Calculated properties

cadmium-doped 4H-SiC (P6_3mc) containing 1.3×10²¹ cm⁻³ of substitutional Cd_C (2.78% of that sublattice), r2SCAN cell dimensions of the dopant-free crystal, periodic neutral dopants, h site 4-fold coordinated by Si, local point group 3m, spin-orbit effects excluded by TASK on r²SCAN geometries (remark: not checked against measurements; another form is close in energy, and other methods may prefer it) -> computed centre of gravity of the lowest impurity band in the gap above the valence-band edge 1.80 eV, computed lowest in-gap impurity band, lower edge relative to the valence band maximum 1.66 eV, computed upper edge of the lowest impurity band in the forbidden gap relative to the valence-band top 1.87 eV, filling of the lowest impurity band in the gap 100 %, cadmium share of the lowest impurity-derived band in the band gap 30 %, localization on the atoms neighbouring Cd of the lowest in-gap impurity band 28 %
In2O3 (Ia-3) with I on 4.17% of the O sites (1.9×10²¹ cm⁻³), periodic array of neutral dopants, at the undoped r2SCAN lattice, no spin-orbit coupling by r²SCAN (remark: not checked against measurements) -> computed centre of gravity of the lowest impurity band in the gap above the valence-band edge 0.19 eV, computed lowest in-gap impurity band, lower edge relative to the valence band maximum 0.11 eV, computed upper edge of the lowest impurity band in the forbidden gap relative to the valence-band top 0.28 eV, filling of the lowest impurity band in the gap 100 %, iodine share of the lowest impurity-derived band in the band gap 22 %, localization on the atoms neighbouring I of the lowest in-gap impurity band 5 %
In2O3:As (Ia-3, [As] = 9.5×10²⁰ cm⁻³, 3.12% of In sites), uncharged dopants in a regular array, each next to 6 oxygen atoms, r2SCAN lattice as before doping, point symmetry 1 at the dopant, SOC ignored by HSE06 on r²SCAN geometries (remark: not checked against measurements; another form is close in energy, and other methods may prefer it) -> computed centre of gravity of the lowest impurity band in the gap above the valence-band edge 0.07 eV, computed lowest in-gap impurity band, lower edge relative to the valence band maximum 0.04 eV, computed upper edge of the lowest impurity band in the forbidden gap relative to the valence-band top 0.10 eV, filling of the lowest impurity band in the gap 100 %, arsenic share of the lowest impurity-derived band in the band gap 0.0 %, localization on the atoms neighbouring As of the lowest in-gap impurity band 27 %